{"compound": "4H-silicon carbide", "system": "chlorine substituting for carbon next to a carbon vacancy, C(k) and C(k) sites, total magnetization 0 μ_B (q = +3) and 1 μ_B (q = +2), metastable structure at q = +3", "method": "DD-r²SCAN", "transition level ε(3+/2+) measured from the VBM [eV]": 1.05, "transition level ε(3+/2+) measured down from the CBM [eV]": 2.45}
{"compound": "gaseous Nb(SH)5", "system": "name: pentakis(sulfanyl)niobium", "method": "ωB97M-V//ωB97X-D3(BJ)", "cation energy change on optimisation from the neutral molecule's geometry (cation isomerises) [eV]": -0.95, "energy of the relaxed anion relative to the anion at the neutral geometry [eV]": -0.77}
{"compound": "Ru", "space_group": "P63/mmc", "system": "solute Al on the (0001) surface, unreconstructed, with the B step (close-packed, with a triangular microfacet), on the vicinal (01-19) surface with terraces 10.5 Å wide on average, between A and B steps in turn, one Al per 8.1 Å of step, relative to Al in place of a top-layer Ru atom in the terrace's middle", "method": "r²SCAN+rVV10 on rescaled PBEsol geometries", "remark": "not checked against measurements", "site energy for substitution of a step-edge Ru atom [eV]": -0.08, "relative energy of the solute on a first-layer Ru lattice site at the base of the step [eV]": 0.71, "relative energy of the step-bound adatom configuration (additional Ru atom taken at the bulk energy per atom) [eV]": 0.47, "site energy of the solute adsorbed on the terrace, with a bulk reservoir for the extra ruthenium atom [eV]": 1.26}
{"compound": "a-In–Ga–Zn–O with cation ratio In:Ga:Zn = 3:1:1", "system": "O atom (neighbours In at 2.07 Å (which has 5 O), In at 2.11 Å (5 O), In at 2.12 Å (5 O)), defect-free quenched configuration #2, spectral broadening 1 eV, measured ZnO peak used as the energy calibration standard", "method": "r²SCAN with a full core hole", "remark": "not checked against measurements; a learned potential made the glass", "maximum cross-section σ_max of the 1st of 3 O K-edge absorption peaks [Mb]": 1.03, "O K-edge absorption cross section at the 2nd of 3 peaks [Mb]": 0.54, "absolute height of the 3rd of 3 oxygen K-edge absorption peaks [Mb]": 0.79}
{"compound": "single Ta atom on Se-deficient freestanding monolayer 1H-WSe2, two neighbouring Se atoms removed from the top surface", "method": "HSE06+rVV10 on r²SCAN+rVV10 geometries", "remark": "the same calculation in r2SCAN+rVV10 missed its lab check", "binding energy at the most stable site, relative to the free atom (positive = bound) [eV]": 7.05, "transition-state energy relative to the isolated atom, for passage through the sheet [eV]": -2.05, "energy relative to an adatom on the pristine sheet at its deepest site [eV]": -5.19, "transition-state energy for passing through the sheet, relative to an adatom on the pristine sheet [eV]": -0.20}
{"compound": "low-density non-crystalline InGaZnO4 (mass density 4.75 g/cm³)", "system": "Zn atom (neighbours O at 1.90, 1.99, 2.01 and 2.02 Å; nearest metal In at 2.97 Å; 4.32 Å from the defect) at an O vacancy (charge +1; the missing O was bonded to 1 In and 2 Zn; nearest metals In at 1.9 Å, Zn at 2.4 Å, Zn at 2.7 Å, Ga at 3.2 Å and Ga at 3.4 Å)", "method": "r2SCAN", "remark": "not checked against measurements; a learned potential made the glass; the isotropic part lacks core polarization; this form is never the stable one in HSE06", "⁶⁷Zn isotropic hf coupling [MHz]": 23.2, "⁶⁷Zn HFC tensor principal value of least magnitude [MHz]": 22.4, "⁶⁷Zn hyperfine principal value (intermediate in magnitude) [MHz]": 22.7, "principal value of A(⁶⁷Zn) with the largest magnitude [MHz]": 24.5}
{"compound": "gas-phase reaction TiCp2Cl2 + NH3 → TiCpCl2(NH2) + CpH", "method": "transition-state theory on ωB97M(2)//PBE0-D3(BJ)", "remark": "not checked against measurements; the barrier from the reactants' complex may be much higher", "log10 k_eff (s⁻¹) per molecule at 100 Pa co-reactant pressure and 200 °C": -13.3, "log10 k_eff (s⁻¹) per molecule at 100 Pa co-reactant pressure and 300 °C": -10.4, "log10 k_eff (s⁻¹) per molecule at 100 Pa co-reactant pressure and 400 °C": -8.4}
{"compound": "free-standing (-101) slab of monoclinic (P21/c) HfO2 with 8 cation layers", "system": "with 5 adsorbed H2O per face in a 35 Å² surface unit cell", "method": "r²SCAN+rVV10", "remark": "this method missed its lab check", "surface energy σ (mean of both faces, relative to the crystal and free H2O at 0 K) [J/m²]": -0.92, "adsorption energy per H2O relative to the bare film (negative if favorable) [eV]": -1.199}